Simulation summary

| crystal | space group | lab value | functional | remark | E_form [eV per atom] |
|---|---|---|---|---|---|
| monoclinic AlCu | C2/m | AlCu (η2, C2/m): formation enthalpy -39.9 kJ/mol | r2SCAN | doubtful: it includes the strain energy of another functional's geometry | -0.13 |